Simulation summary

At the r2SCAN+rVV10 level, BiPtAlSe₄ [C2/m] shows a density of 6.61 g/cm³, an energy above competing phases of 116 meV/atom and a cohesive energy of 3.85 eV/atom.
At the DFT (r2SCAN) level, K3RuO3 [P42/mnm] shows a density of 3.20 g/cm³, an energy above competing phases of 69 meV/atom and a cohesive energy of 3.78 eV/atom.
According to DFT (r2SCAN), AlHf₂O₃ [P1̄] has a density of 9.05 g/cm³, an energy above competing phases of 88 meV/atom, a cohesive energy of 7.03 eV/atom and a states at Fermi level of 0.12 per eV per atom.
At the DFT (r2SCAN) level, SrHf₂CoP₄ [Cmmm] shows a density of 7.14 g/cm³, an energy above competing phases of 262 meV/atom, a cohesive energy of 5.03 eV/atom and a states at Fermi level of 0.40 per eV per atom.
At the DFT (r2SCAN) level, Ca₃Fe₂B₄C₄P₂ [Ccce] shows a density of 3.42 g/cm³, a cohesive energy of 5.72 eV/atom and a states at Fermi level of 0.036 per eV per atom.
At the r2SCAN+U level, Mn2Fe3F13 [Cmmm] shows a density of 3.61 g/cm³ and an energy above competing phases of 24 meV/atom.
At the r2SCAN+rVV10 level, Ag₂TiNbS₄ [P6₃/mmc] shows a density of 5.57 g/cm³, an energy above competing phases of 64 meV/atom, a cohesive energy of 4.77 eV/atom and a states at Fermi level of 0.25 per eV per atom.
According to r2SCAN+rVV10, Cu₄AlP₂ [Cm] has a density of 5.55 g/cm³, a cohesive energy of 3.99 eV/atom and a states at Fermi level of 0.213 per eV per atom.
At the DFT (r2SCAN) level, Gd₄O₅ [Immm] shows a density of 9.12 g/cm³, an energy above competing phases of 168 meV/atom, a cohesive energy of 6.64 eV/atom and a states at Fermi level of 0.14 per eV per atom.
At the DFT (r2SCAN) level, aluminum phosphate [I4̄] shows a density of 2.19 g/cm³, an energy above competing phases of 7 meV/atom and a cohesive energy of 5.91 eV/atom. Experiment gives AlPO4 (berlinite, P3121) a density of 2.58 g/cm³.
According to r2SCAN+rVV10, Cd3In4Se9 [C2] has a density of 5.50 g/cm³, an energy above competing phases of 9 meV/atom and a cohesive energy of 3.14 eV/atom.
At the DFT (r2SCAN) level, Si₃BN₅ [P6₃/mmc] shows a density of 3.13 g/cm³, an energy above competing phases of 263 meV/atom and a cohesive energy of 5.95 eV/atom.